Relaxed structures from a DFT study of the etch step (*Si)Si(OH)3 + H2O(g) + NH3(g) → *SiH + NH3(g) + Si(OH)4(g) (H2O breaking the last Si-Si back bond, with NH3 as the proton's relay; once the site has reacted with 2 H2O) on Si(110), with one H on each top Si atom

They can include metastable forms, forms that only their symmetry keeps from distorting, and reference structures, such as a clean host or a free molecule. Many lattices were held, and may come from another functional. Learned potentials proposed many of the starting structures, and made any amorphous part.

A slab (33 H, 1 N, 4 O and 60 Si atoms), relaxed in r2SCAN+rVV10 with the first 24 atoms held:
98
Lattice="11.531 0 0 0 10.8715 0 0 0 27.5" pbc="T T F"
H 0 0.874 6
H 3.844 0.874 6
H 7.687 0.874 6
H 1.922 3.203 6
H 5.766 3.203 6
H 9.609 3.203 6
H 0 6.309 6
H 3.844 6.309 6
H 7.687 6.309 6
H 1.922 8.639 6
H 5.766 8.639 6
H 9.609 8.639 6
Si 0 0 7.214
Si 3.844 0 7.214
Si 7.687 0 7.214
Si 1.922 4.077 7.214
Si 5.766 4.077 7.214
Si 9.609 4.077 7.214
Si 0 5.436 7.214
Si 3.844 5.436 7.214
Si 7.687 5.436 7.214
Si 1.922 9.513 7.214
Si 5.766 9.513 7.214
Si 9.609 9.513 7.214
Si 0.002 1.374 9.115
Si 3.852 1.362 9.126
Si 7.676 1.362 9.126
Si 1.93 2.718 9.121
Si 5.765 2.735 9.146
Si 9.602 2.717 9.125
Si 3.845 6.788 9.135
Si 7.683 6.79 9.129
Si 11.53 6.796 9.122
Si 1.923 8.149 9.125
Si 5.763 8.148 9.12
Si 9.606 8.149 9.121
Si 0.001 0.013 11.023
Si 3.842 0.008 11.048
Si 7.679 0.008 11.048
Si 1.929 4.082 11.036
Si 9.599 4.082 11.04
Si -0.001 5.425 11.031
Si 3.866 5.414 11.049
Si 7.665 5.419 11.04
Si 1.919 9.525 11.03
Si 5.76 9.52 11.024
Si 9.612 9.538 11.014
Si 5.766 4.025 11.122
Si 3.925 1.406 12.938
Si 7.591 1.405 12.936
Si 11.519 1.384 12.932
Si 1.946 2.686 12.924
Si 9.562 2.695 12.939
Si 3.846 6.803 12.949
Si 7.707 6.835 12.914
Si 11.53 6.791 12.94
Si 1.916 8.158 12.94
Si 5.767 8.16 12.942
Si 9.631 8.177 12.915
Si 5.758 2.869 13.178
Si -0.001 0.023 14.831
Si 1.872 4.071 14.805
Si 9.576 4.061 14.842
Si 11.489 5.399 14.834
Si 1.905 9.537 14.841
Si 5.766 9.518 14.847
Si 9.63 9.531 14.827
Si 3.835 10.861 14.814
Si 7.701 10.852 14.807
Si 7.922 5.695 14.934
Si 3.556 5.67 14.981
H 5.856 3.059 15.391
H 6.608 5.193 15.38
H 4.79 5.068 15.546
H 1.859 3.217 16.05
H 3.114 6.659 16.009
H 8.334 6.674 15.992
H 3.817 0.823 16.073
H 7.737 0.801 16.069
H 11.525 0.875 16.063
H 9.569 3.239 16.093
H 11.516 6.242 16.07
H 5.762 8.633 16.059
H 1.881 8.713 16.088
H 9.652 8.694 16.065
O 5.939 2.846 16.379
H 3.137 3.527 17.205
H 6.323 5.686 17.265
H 6.53 0.159 17.363
H 5.021 0.159 17.475
Si 5.36 3.696 17.593
O 3.783 3.61 17.924
O 5.819 0.172 18.027
O 6.041 5.109 17.985
H 5.923 1.658 18.7
N 5.984 2.68 18.997
H 6.954 2.902 19.21
H 5.434 2.815 19.842

A slab (33 H, 1 N, 4 O and 60 Si atoms), relaxed in r2SCAN+rVV10 with the first 24 atoms held:
98
Lattice="11.531 0 0 0 10.8715 0 0 0 27.5" pbc="T T F"
H 0 0.874 6
H 3.844 0.874 6
H 7.687 0.874 6
H 1.922 3.203 6
H 5.766 3.203 6
H 9.609 3.203 6
H 0 6.309 6
H 3.844 6.309 6
H 7.687 6.309 6
H 1.922 8.639 6
H 5.766 8.639 6
H 9.609 8.639 6
Si 0 0 7.214
Si 3.844 0 7.214
Si 7.687 0 7.214
Si 1.922 4.077 7.214
Si 5.766 4.077 7.214
Si 9.609 4.077 7.214
Si 0 5.436 7.214
Si 3.844 5.436 7.214
Si 7.687 5.436 7.214
Si 1.922 9.513 7.214
Si 5.766 9.513 7.214
Si 9.609 9.513 7.214
Si 0.004 1.374 9.113
Si 3.855 1.363 9.123
Si 7.675 1.363 9.123
Si 1.932 2.717 9.119
Si 9.602 2.715 9.125
Si -0.001 6.797 9.122
Si 3.846 6.787 9.137
Si 7.682 6.788 9.132
Si 5.763 8.148 9.12
Si 9.605 8.15 9.121
Si 1.924 8.15 9.126
Si 5.766 2.738 9.151
Si 0.004 0.019 11.024
Si 3.846 0.015 11.05
Si 7.678 0.014 11.047
Si 1.932 4.079 11.032
Si 9.596 4.079 11.04
Si -0.001 5.418 11.024
Si 3.869 5.409 11.05
Si 7.662 5.413 11.041
Si 1.923 9.528 11.031
Si 5.76 9.521 11.024
Si 9.615 9.547 11.009
Si 5.765 4.015 11.139
Si 3.929 1.424 12.936
Si 7.581 1.427 12.929
Si 11.519 1.401 12.925
Si 1.946 2.702 12.932
Si 0.003 6.78 12.93
Si 7.718 6.825 12.915
Si 1.92 8.14 12.927
Si 5.768 8.132 12.921
Si 9.639 8.167 12.894
Si 9.558 2.71 12.952
Si 3.845 6.779 12.96
Si 5.755 2.896 13.232
Si 7.704 10.804 14.738
Si 0.004 0.031 14.813
Si 1.882 4.068 14.827
Si 9.562 4.091 14.849
Si 11.498 5.397 14.828
Si 1.888 9.515 14.825
Si 5.76 9.486 14.826
Si 9.653 9.519 14.806
Si 3.824 10.821 14.766
Si 3.581 5.656 15.007
Si 7.953 5.778 14.984
H 4.813 5.08 15.589
H 6.637 5.464 15.563
H 6.218 3.367 15.658
H 8.557 6.79 15.902
H 7.751 0.719 16.036
H 3.1 6.672 15.992
H 3.775 0.752 16.053
H 11.528 0.866 16.058
H 1.87 3.208 16.057
H 9.61 3.254 16.093
H 11.519 6.255 16.055
H 5.771 8.645 16.07
H 1.87 8.709 16.083
H 9.667 8.722 16.068
O 6.693 3.207 16.507
H 4.001 3.043 16.659
H 6.485 0.473 16.956
H 4.917 0.64 17.104
O 4.311 2.822 17.545
O 5.779 0.799 17.58
H 8.372 1.654 17.621
Si 5.94 2.609 17.809
N 7.841 2.111 18.361
H 8.293 3.008 18.522
H 7.91 1.577 19.223
O 5.917 3.159 19.362
H 5.059 3.544 19.568

A slab (33 H, 1 N, 4 O and 60 Si atoms), relaxed in r2SCAN+rVV10 with the first 24 atoms held:
98
Lattice="11.531 0 0 0 10.8715 0 0 0 27.5" pbc="T T F"
H 0 0.874 6
H 3.844 0.874 6
H 7.687 0.874 6
H 1.922 3.203 6
H 5.766 3.203 6
H 9.609 3.203 6
H 0 6.309 6
H 3.844 6.309 6
H 7.687 6.309 6
H 1.922 8.639 6
H 5.766 8.639 6
H 9.609 8.639 6
Si 0 0 7.214
Si 3.844 0 7.214
Si 7.687 0 7.214
Si 1.922 4.077 7.214
Si 5.766 4.077 7.214
Si 9.609 4.077 7.214
Si 0 5.436 7.214
Si 3.844 5.436 7.214
Si 7.687 5.436 7.214
Si 1.922 9.513 7.214
Si 5.766 9.513 7.214
Si 9.609 9.513 7.214
Si 0.004 1.374 9.113
Si 3.855 1.362 9.123
Si 7.675 1.363 9.124
Si 1.932 2.717 9.119
Si 9.602 2.714 9.125
Si 3.846 6.787 9.137
Si 7.681 6.788 9.132
Si 11.529 6.796 9.122
Si 5.763 8.148 9.12
Si 1.924 8.15 9.126
Si 9.604 8.15 9.121
Si 5.766 2.737 9.151
Si 0.004 0.018 11.023
Si 3.846 0.014 11.049
Si 7.677 0.015 11.05
Si 1.932 4.079 11.031
Si 9.595 4.078 11.04
Si 3.869 5.409 11.049
Si 7.662 5.413 11.041
Si 11.53 5.417 11.024
Si 1.923 9.528 11.032
Si 5.76 9.521 11.025
Si 9.614 9.547 11.009
Si 5.765 4.015 11.138
Si 3.928 1.423 12.935
Si 7.579 1.428 12.933
Si 11.519 1.401 12.925
Si 1.946 2.701 12.931
Si 0.003 6.779 12.931
Si 7.718 6.824 12.915
Si 1.92 8.14 12.928
Si 5.768 8.132 12.922
Si 9.64 8.166 12.893
Si 9.557 2.709 12.952
Si 3.846 6.779 12.96
Si 5.751 2.897 13.232
Si 7.704 10.802 14.741
Si 0.004 0.031 14.812
Si 1.885 4.067 14.826
Si 9.561 4.09 14.848
Si 11.499 5.394 14.829
Si 1.889 9.516 14.825
Si 5.759 9.486 14.827
Si 9.654 9.518 14.805
Si 3.824 10.823 14.767
Si 3.582 5.656 15.007
Si 7.954 5.779 14.985
H 6.182 3.372 15.648
H 4.813 5.083 15.593
H 6.638 5.467 15.564
H 8.559 6.79 15.903
H 7.747 0.714 16.042
H 3.097 6.672 15.99
H 3.776 0.756 16.052
H 11.527 0.867 16.057
H 1.876 3.204 16.054
H 9.607 3.25 16.091
H 11.519 6.253 16.056
H 5.768 8.644 16.07
H 1.87 8.71 16.083
H 9.671 8.716 16.063
O 6.663 3.209 16.494
H 3.964 3.007 16.688
H 6.492 0.482 16.966
H 4.924 0.636 17.122
O 5.785 0.805 17.592
H 8.374 1.741 17.57
O 4.297 2.817 17.572
Si 5.932 2.621 17.812
N 7.837 2.13 18.344
H 8.274 3.017 18.583
H 7.914 1.528 19.157
O 5.924 3.184 19.361
H 5.063 3.558 19.576

A slab (33 H, 1 N, 4 O and 60 Si atoms), relaxed in r2SCAN+rVV10 with the first 24 atoms held:
98
Lattice="11.531 0 0 0 10.8715 0 0 0 27.5" pbc="T T F"
H 0 0.874 6
H 3.844 0.874 6
H 7.687 0.874 6
H 1.922 3.203 6
H 5.766 3.203 6
H 9.609 3.203 6
H 0 6.309 6
H 3.844 6.309 6
H 7.687 6.309 6
H 1.922 8.639 6
H 5.766 8.639 6
H 9.609 8.639 6
Si 0 0 7.214
Si 3.844 0 7.214
Si 7.687 0 7.214
Si 1.922 4.077 7.214
Si 5.766 4.077 7.214
Si 9.609 4.077 7.214
Si 0 5.436 7.214
Si 3.844 5.436 7.214
Si 7.687 5.436 7.214
Si 1.922 9.513 7.214
Si 5.766 9.513 7.214
Si 9.609 9.513 7.214
Si 0.001 1.371 9.116
Si 3.856 1.364 9.121
Si 7.675 1.364 9.122
Si 1.93 2.716 9.118
Si 9.601 2.717 9.123
Si -0.001 6.799 9.119
Si 3.848 6.787 9.137
Si 7.681 6.787 9.136
Si 1.926 8.149 9.125
Si 5.764 8.147 9.121
Si 9.604 8.148 9.123
Si 5.765 2.741 9.154
Si 0.001 0.006 11.023
Si 3.851 0.009 11.04
Si 7.678 0.009 11.041
Si 1.932 4.085 11.025
Si 9.598 4.088 11.033
Si 0.002 5.429 11.025
Si 1.927 9.529 11.028
Si 5.763 9.512 11.031
Si 9.607 9.534 11.019
Si 5.764 4.021 11.142
Si 3.868 5.418 11.055
Si 7.659 5.418 11.053
Si 3.936 1.411 12.92
Si 7.587 1.411 12.923
Si 11.528 1.392 12.92
Si 1.958 2.69 12.909
Si 9.566 2.691 12.919
Si 0.007 6.808 12.925
Si 1.923 8.171 12.943
Si 9.618 8.162 12.918
Si 3.838 6.794 12.966
Si 7.694 6.811 12.951
Si 5.759 8.148 12.953
Si 5.759 2.878 13.22
Si 3.839 0.007 14.799
Si 11.526 0.031 14.818
Si 1.904 4.072 14.788
Si 9.613 4.089 14.791
Si 11.53 5.411 14.805
Si 5.757 9.523 14.85
Si 9.63 9.534 14.818
Si 1.908 9.555 14.847
Si 7.693 10.84 14.772
Si 3.595 5.662 15.011
Si 7.947 5.708 15.001
H 5.868 3.04 15.617
H 4.836 5.113 15.594
H 6.69 5.234 15.606
H 7.694 0.783 16.028
H 3.835 0.863 16.039
H 1.814 3.192 16.009
H 9.708 3.255 16.038
H 3.081 6.663 15.995
H 8.51 6.708 15.96
H 11.498 0.888 16.054
H 0.003 6.239 16.053
H 1.879 8.731 16.093
H 5.759 8.669 16.085
H 9.657 8.723 16.073
O 6.126 2.979 16.578
H 3.166 3.038 17.039
H 7.665 2.599 17.195
H 9.166 1.867 17.486
H 5.341 0.385 17.595
N 8.319 2.215 17.934
Si 5.232 2.593 17.888
O 3.681 3.016 17.859
O 5.574 1.033 18.27
H 7.796 1.463 18.394
H 8.524 2.953 18.605
O 5.956 3.348 19.152
H 5.591 4.207 19.376

A slab (33 H, 1 N, 4 O and 60 Si atoms), relaxed in r2SCAN+rVV10 with the first 24 atoms held:
98
Lattice="11.531 0 0 0 10.8715 0 0 0 27.5" pbc="T T F"
H 0 0.874 6
H 3.844 0.874 6
H 7.687 0.874 6
H 1.922 3.203 6
H 5.766 3.203 6
H 9.609 3.203 6
H 0 6.309 6
H 3.844 6.309 6
H 7.687 6.309 6
H 1.922 8.639 6
H 5.766 8.639 6
H 9.609 8.639 6
Si 0 0 7.214
Si 3.844 0 7.214
Si 7.687 0 7.214
Si 1.922 4.077 7.214
Si 5.766 4.077 7.214
Si 9.609 4.077 7.214
Si 0 5.436 7.214
Si 3.844 5.436 7.214
Si 7.687 5.436 7.214
Si 1.922 9.513 7.214
Si 5.766 9.513 7.214
Si 9.609 9.513 7.214
Si 0.002 1.371 9.118
Si 3.853 1.364 9.116
Si 7.677 1.36 9.126
Si 1.929 2.718 9.122
Si 5.766 2.736 9.146
Si 9.602 2.717 9.125
Si -0.001 6.796 9.122
Si 3.846 6.787 9.138
Si 7.684 6.789 9.132
Si 1.923 8.148 9.126
Si 5.765 8.146 9.123
Si 9.607 8.149 9.122
Si 0.002 0.007 11.027
Si 3.845 0.001 11.024
Si 7.681 0 11.045
Si 1.93 4.087 11.034
Si 9.601 4.085 11.039
Si 0 5.43 11.034
Si 7.665 5.422 11.048
Si 1.921 9.519 11.034
Si 5.761 9.511 11.034
Si 9.613 9.529 11.021
Si 5.768 4.03 11.119
Si 3.867 5.421 11.058
Si 3.93 1.409 12.891
Si 7.601 1.402 12.927
Si 11.526 1.384 12.932
Si 1.952 2.688 12.917
Si 9.568 2.695 12.931
Si 0.002 6.79 12.949
Si 7.694 6.826 12.937
Si 9.626 8.167 12.927
Si 3.842 6.793 12.975
Si 1.92 8.16 12.954
Si 5.759 8.159 12.966
Si 5.763 2.863 13.168
Si 0.006 0.028 14.836
Si 3.836 0.017 14.767
Si 1.896 4.054 14.813
Si 9.588 4.059 14.832
Si 11.511 5.384 14.837
Si 9.638 9.535 14.832
Si 7.711 10.855 14.801
Si 5.764 9.548 14.858
Si 1.917 9.552 14.85
Si 3.585 5.648 15.014
Si 7.963 5.725 14.98
H 5.891 3.016 15.438
H 4.827 5.086 15.588
H 6.683 5.286 15.583
H 3.831 0.921 15.963
H 1.836 3.179 16.042
H 3.1 6.648 16.012
H 8.504 6.717 15.956
H 7.762 0.796 16.07
H 11.527 0.884 16.066
H 9.566 3.223 16.078
H 11.527 6.222 16.076
H 1.919 8.738 16.101
H 5.742 8.701 16.099
H 9.649 8.703 16.071
N 6.059 2.897 16.495
H 6.483 1.979 16.653
H 6.705 3.632 16.779
H 5.167 2.964 17.023
H 2.975 2.874 17.3
H 4.945 10.691 17.649
O 3.67 2.768 17.969
O 5.067 0.49 18.331
O 2.45 0.402 18.476
H 1.57 0.713 18.695
Si 3.745 1.336 18.776
O 3.948 1.793 20.319
H 4.307 1.135 20.918

A slab (33 H, 1 N, 4 O and 60 Si atoms), relaxed in r2SCAN+rVV10 with the first 24 atoms held:
98
Lattice="11.531 0 0 0 10.8715 0 0 0 27.5" pbc="T T F"
H 0 0.874 6
H 3.844 0.874 6
H 7.687 0.874 6
H 1.922 3.203 6
H 5.766 3.203 6
H 9.609 3.203 6
H 0 6.309 6
H 3.844 6.309 6
H 7.687 6.309 6
H 1.922 8.639 6
H 5.766 8.639 6
H 9.609 8.639 6
Si 0 0 7.214
Si 3.844 0 7.214
Si 7.687 0 7.214
Si 1.922 4.077 7.214
Si 5.766 4.077 7.214
Si 9.609 4.077 7.214
Si 0 5.436 7.214
Si 3.844 5.436 7.214
Si 7.687 5.436 7.214
Si 1.922 9.513 7.214
Si 5.766 9.513 7.214
Si 9.609 9.513 7.214
Si 0 1.367 9.121
Si 3.846 1.361 9.12
Si 7.686 1.36 9.126
Si 1.925 2.72 9.125
Si 5.765 2.72 9.124
Si 9.607 2.72 9.126
Si 0 6.793 9.123
Si 3.844 6.793 9.135
Si 7.687 6.793 9.133
Si 1.92 8.149 9.123
Si 5.766 8.149 9.125
Si 9.611 8.149 9.123
Si 0.001 0.006 11.032
Si 1.925 4.083 11.04
Si 5.764 4.085 11.04
Si 9.609 4.086 11.041
Si 0.003 5.441 11.044
Si 1.914 9.512 11.033
Si 5.764 9.502 11.046
Si 9.618 9.513 11.034
Si 3.841 10.857 11.021
Si 7.689 10.856 11.032
Si 3.842 5.443 11.067
Si 7.687 5.439 11.061
Si 3.834 1.333 12.932
Si 7.696 1.34 12.945
Si 0.004 1.375 12.941
Si 1.934 2.718 12.947
Si 5.763 2.664 12.905
Si 9.602 2.716 12.946
Si 0.009 6.798 12.964
Si 3.833 6.806 12.991
Si 7.688 6.808 12.978
Si 1.918 8.181 12.967
Si 5.76 8.158 12.982
Si 9.618 8.16 12.954
H 5.758 3.504 14.14
Si 11.53 0.023 14.85
Si 0.012 5.395 14.85
Si 3.838 0.009 14.864
Si 1.911 4.047 14.874
Si 9.633 4.064 14.859
Si 1.912 9.55 14.888
Si 5.76 9.54 14.881
Si 9.628 9.534 14.86
Si 7.698 10.857 14.862
Si 3.606 5.633 15.02
Si 7.93 5.642 15.002
H 4.867 5.037 15.505
H 6.678 5.035 15.504
H 3.863 0.948 16.02
H 3.183 6.633 16.041
H 8.35 6.644 16.023
H 7.717 0.876 16.063
H 11.488 0.913 16.052
H 1.893 3.18 16.088
H 9.635 3.203 16.081
H 0.005 6.248 16.077
H 1.876 8.67 16.087
H 5.761 8.668 16.098
H 9.663 8.694 16.092
H 5.849 2.847 16.307
N 5.704 2.768 17.309
H 6.051 1.857 17.595
H 6.287 3.471 17.75
H 4.089 2.643 17.919
O 1.962 0.013 18.036
H 1.076 0.378 17.972
O 3.229 2.41 18.371
H 4.393 10.025 18.407
O 4.476 0.076 18.659
Si 3.068 0.896 18.878
O 2.631 0.997 20.448
H 2.391 0.18 20.889

A slab (33 H, 1 N, 4 O and 60 Si atoms), relaxed in r2SCAN+rVV10 with the first 24 atoms held:
98
Lattice="11.531 0 0 0 10.8715 0 0 0 27.5" pbc="T T F"
H 0 0.874 6
H 3.844 0.874 6
H 7.687 0.874 6
H 1.922 3.203 6
H 5.766 3.203 6
H 9.609 3.203 6
H 0 6.309 6
H 3.844 6.309 6
H 7.687 6.309 6
H 1.922 8.639 6
H 5.766 8.639 6
H 9.609 8.639 6
Si 0 0 7.214
Si 3.844 0 7.214
Si 7.687 0 7.214
Si 1.922 4.077 7.214
Si 5.766 4.077 7.214
Si 9.609 4.077 7.214
Si 0 5.436 7.214
Si 3.844 5.436 7.214
Si 7.687 5.436 7.214
Si 1.922 9.513 7.214
Si 5.766 9.513 7.214
Si 9.609 9.513 7.214
Si 0.011 1.391 9.098
Si 3.858 1.364 9.132
Si 7.67 1.367 9.131
Si 1.943 2.718 9.117
Si 9.598 2.708 9.11
Si 0 6.79 9.113
Si 3.854 6.777 9.143
Si 7.671 6.784 9.122
Si 1.927 8.142 9.116
Si 9.602 8.146 9.11
Si 5.76 8.156 9.128
Si 5.765 2.744 9.198
Si 0.013 0.053 11.005
Si 1.941 4.045 11.05
Si 9.594 4.054 11.024
Si 0.006 5.373 10.984
Si 7.678 5.416 11.035
Si 1.909 9.543 10.994
Si 5.756 9.531 11.035
Si 9.627 9.59 10.956
Si 3.836 0.011 11.052
Si 7.673 0.023 11.057
Si 3.851 5.413 11.075
Si 5.761 4.042 11.225
Si 0.004 6.775 12.827
Si 7.77 6.924 12.81
Si 9.699 8.189 12.784
Si 9.582 2.705 12.949
Si 3.831 6.839 12.931
Si 1.892 8.146 12.857
Si 5.782 8.163 12.934
Si 3.822 1.29 13.034
Si 7.684 1.309 13.04
Si 11.524 1.379 12.951
Si 1.932 2.715 12.998
Si 5.738 2.648 13.235
H 6.51 4.905 14.369
Si 7.774 5.6 14.682
Si 9.681 9.396 14.743
Si 9.575 4.139 14.797
Si 11.466 5.488 14.758
Si 1.843 9.428 14.794
Si 11.517 10.833 14.809
Si 1.831 4.152 14.862
Si 5.806 9.448 14.893
Si 3.795 10.678 14.881
Si 7.792 10.726 14.901
Si 3.514 5.775 14.989
H 4.836 5.341 15.494
Si 5.582 2.872 15.664
H 7.595 6.371 15.948
H 9.747 8.474 15.921
O 6.006 1.356 16.012
H 11.467 6.371 15.964
H 3.065 6.806 15.965
H 1.723 8.573 16.01
H 11.5 0.785 16.061
H 9.564 3.34 16.06
H 1.602 3.36 16.103
H 5.786 8.506 16.059
H 3.58 0.531 16.172
H 8.197 0.536 16.162
O 4.069 3.107 16.267
H 3.597 2.273 16.398
O 6.577 3.8 16.605
H 6.256 4.685 16.807
H 6.051 1.041 16.971
H 8.015 2.87 17.921
H 9.25 1.814 18.071
O 6.267 0.547 18.454
N 8.42 2.167 18.538
H 6.493 10.484 18.481
H 7.127 1.052 18.614
H 8.726 2.637 19.383

A slab (33 H, 1 N, 4 O and 60 Si atoms), relaxed in r2SCAN+rVV10 with the first 24 atoms held:
98
Lattice="11.531 0 0 0 10.8715 0 0 0 27.5" pbc="T T F"
H 0 0.874 6
H 3.844 0.874 6
H 7.687 0.874 6
H 1.922 3.203 6
H 5.766 3.203 6
H 9.609 3.203 6
H 0 6.309 6
H 3.844 6.309 6
H 7.687 6.309 6
H 1.922 8.639 6
H 5.766 8.639 6
H 9.609 8.639 6
Si 0 0 7.214
Si 3.844 0 7.214
Si 7.687 0 7.214
Si 1.922 4.077 7.214
Si 5.766 4.077 7.214
Si 9.609 4.077 7.214
Si 0 5.436 7.214
Si 3.844 5.436 7.214
Si 7.687 5.436 7.214
Si 1.922 9.513 7.214
Si 5.766 9.513 7.214
Si 9.609 9.513 7.214
Si 0.011 1.393 9.096
Si 3.858 1.367 9.13
Si 7.67 1.372 9.117
Si 1.943 2.721 9.12
Si 9.599 2.711 9.111
Si 0.002 6.791 9.112
Si 3.856 6.771 9.148
Si 7.669 6.782 9.126
Si 1.929 8.141 9.117
Si 9.604 8.142 9.11
Si 5.758 8.153 9.125
Si 5.764 2.748 9.204
Si 3.834 0.013 11.048
Si 7.673 0.007 11.018
Si 0.013 0.056 11.002
Si 9.59 4.066 11.019
Si 0.006 5.379 10.985
Si 7.675 5.428 11.049
Si 1.908 9.542 10.998
Si 5.75 9.526 11.032
Si 9.631 9.584 10.958
Si 1.942 4.053 11.053
Si 3.859 5.411 11.088
Si 5.769 4.035 11.244
Si 0.003 6.772 12.837
Si 9.694 8.182 12.791
Si 11.526 1.404 12.934
Si 9.579 2.722 12.945
Si 7.772 6.908 12.851
Si 1.895 8.138 12.858
Si 5.785 8.16 12.932
Si 3.818 1.298 13.024
Si 7.696 1.309 12.972
Si 1.936 2.736 13.008
Si 3.835 6.831 12.951
Si 5.753 2.616 13.259
H 6.402 4.956 14.272
Si 7.666 5.572 14.73
Si 9.514 4.152 14.8
Si 11.43 5.476 14.763
Si 1.844 9.433 14.787
Si 9.72 9.397 14.753
Si 7.806 10.682 14.777
Si 0.006 10.858 14.787
Si 1.823 4.168 14.879
Si 5.788 9.466 14.883
Si 3.783 10.698 14.87
Si 3.492 5.811 15.033
H 4.784 5.44 15.641
Si 5.644 2.859 15.699
H 7.514 6.408 15.946
H 2.935 6.873 15.915
H 8.126 0.607 16.016
H 0.008 0.805 16.043
H 9.539 3.327 16.049
H 11.431 6.371 15.963
H 9.746 8.509 15.957
H 1.7 8.612 16.022
H 1.603 3.36 16.114
H 5.81 8.557 16.069
H 3.569 0.563 16.151
O 4.093 3.134 16.166
O 5.879 1.406 16.442
H 3.656 2.315 16.434
O 6.69 3.899 16.376
H 6.804 1.133 16.526
H 7.039 3.637 17.28
H 10.002 1.477 17.432
H 9.37 0.286 18.338
N 9.6 1.276 18.344
H 8.294 2.426 18.612
O 7.596 3.134 18.713
H 10.345 1.4 19.022
H 6.868 2.716 19.184

A slab (33 H, 1 N, 4 O and 60 Si atoms), relaxed in r2SCAN+rVV10 with the first 24 atoms held:
98
Lattice="11.531 0 0 0 10.8715 0 0 0 27.5" pbc="T T F"
H 0 0.874 6
H 3.844 0.874 6
H 7.687 0.874 6
H 1.922 3.203 6
H 5.766 3.203 6
H 9.609 3.203 6
H 0 6.309 6
H 3.844 6.309 6
H 7.687 6.309 6
H 1.922 8.639 6
H 5.766 8.639 6
H 9.609 8.639 6
Si 0 0 7.214
Si 3.844 0 7.214
Si 7.687 0 7.214
Si 1.922 4.077 7.214
Si 5.766 4.077 7.214
Si 9.609 4.077 7.214
Si 0 5.436 7.214
Si 3.844 5.436 7.214
Si 7.687 5.436 7.214
Si 1.922 9.513 7.214
Si 5.766 9.513 7.214
Si 9.609 9.513 7.214
Si 0.011 1.391 9.098
Si 3.857 1.364 9.132
Si 7.671 1.367 9.13
Si 1.943 2.719 9.118
Si 9.598 2.709 9.111
Si 0.001 6.789 9.114
Si 3.854 6.776 9.144
Si 7.671 6.785 9.122
Si 1.927 8.142 9.116
Si 9.604 8.145 9.109
Si 5.759 8.155 9.125
Si 5.765 2.744 9.197
Si 0.014 0.055 11.006
Si 9.592 4.055 11.025
Si 0.005 5.373 10.985
Si 7.678 5.417 11.035
Si 1.908 9.541 10.998
Si 5.755 9.531 11.03
Si 9.629 9.589 10.953
Si 3.834 0.011 11.053
Si 7.674 0.018 11.052
Si 1.942 4.047 11.051
Si 3.854 5.413 11.079
Si 5.763 4.04 11.223
Si 0.002 6.769 12.834
Si 7.77 6.92 12.816
Si 9.699 8.184 12.78
Si 11.524 1.389 12.947
Si 3.834 6.834 12.94
Si 1.892 8.139 12.86
Si 5.784 8.163 12.927
Si 3.825 1.298 13.031
Si 7.686 1.302 13.031
Si 1.933 2.723 13.002
Si 9.577 2.707 12.952
Si 5.748 2.649 13.233
H 6.463 4.958 14.401
Si 7.755 5.605 14.697
Si 9.682 9.412 14.726
Si 9.546 4.128 14.812
Si 11.442 5.477 14.764
Si 1.837 9.433 14.788
Si 11.52 10.845 14.804
Si 1.82 4.156 14.869
Si 5.801 9.463 14.876
Si 3.788 10.684 14.877
Si 7.79 10.742 14.911
Si 3.489 5.795 15.009
H 4.793 5.399 15.583
Si 5.606 2.859 15.664
H 2.986 6.845 15.936
H 9.774 8.482 15.904
O 6.024 1.347 16.031
H 7.615 6.402 15.954
H 11.447 6.368 15.966
H 5.748 8.489 16.022
H 1.713 8.596 16.016
H 11.511 0.789 16.059
H 9.531 3.326 16.071
H 1.602 3.357 16.108
H 3.579 0.534 16.171
H 8.232 0.563 16.15
O 4.075 3.095 16.224
H 3.592 2.261 16.31
O 6.571 3.807 16.602
H 6.206 4.662 16.852
H 6.233 1.119 17.028
H 7.112 8.513 17.357
H 8.599 8.735 17.542
O 7.758 8.812 18.011
N 6.642 0.711 18.483
H 7.114 10.674 18.453
H 7.303 1.401 18.823
H 5.887 0.653 19.157
